DFT results

According to r2SCAN, the (110) Th2AlH4 surface (No. 140) (Th2H4-terminated, with 2 H beneath) has an electron work function of 2.79 eV.
At the r²SCAN with HSE06 band edges level, a vacancy on the Sr sublattice in SrP2 (No. 14) (lattice site 2a (0 0 0), growth environment most favourable for its incorporation) (remark: further charges may be stable) shows a defect formation energy ΔH_D,q (q = -2, E_F = E_V) of 2.69 eV.
According to r²SCAN+rVV10, the (0001) Bi2GeSe4 surface (No. 166) (Se-terminated, with Bi beneath) has a Se surface-atom displacement along the outward normal, referenced to the slab center of 0.00 Å.
According to r²SCAN with HSE06 band edges, a Se antisite on the Zn site in hexagonal zinc selenide (defect formation energy minimized over growth conditions) has a defect formation energy ΔH_D,q (q = +2, E_F = E_V) of 1.02 eV, a defect formation energy ΔH_D,q (q = +1, E_F = E_V) of 1.18 eV, a defect formation energy ΔH_D,q (q = 0, E_F = E_V) of 1.75 eV, a defect formation energy ΔH_D,q (q = -1, E_F = E_V) of 3.57 eV and a defect formation energy ΔH_D,q (q = -2, E_F = E_V) of 5.42 eV.
According to r2SCAN, a neutral vacancy on the O sublattice in CaSi2O5 (No. 2) (2i, frac. coords. 0.07 0.2 0.39, μ_O at the O-rich limit) has a formation energy of 5.94 eV.
At the r²SCAN with HSE06 band edges level, Mg on the Dy site in Dy2OS2 (No. 62) (Wyckoff site 4c, atomic coordinates 0.16, 0.25, 0.76) (remark: further charges may be stable) shows a PL FWHM (300 K, electron capture, initial charge 0) of 0.53 eV.
According to r2SCAN, chalcopyrite InGaP2 (No. 122) has a distance to the convex hull of 12 meV per atom, a cohesive energy of 3.44 eV per atom and a ρ_calc of 4.48 g/cm3.
At the r²SCAN+rVV10 level, CrTeBr (No. 156) shows a volume per atom of 26.6 Å³/atom.